First-principles data

Zr$_5$Al$_2$C$_3$ (space group R$\bar{3}$m, #166) / r2SCAN meta-GGA / volume: 16.6 Å³ per atom
CoGe2 (space group P42/mnm), +2% biaxial strain in the (001) plane / HSEsol+SOC / volume: 16.1 Å³ per atom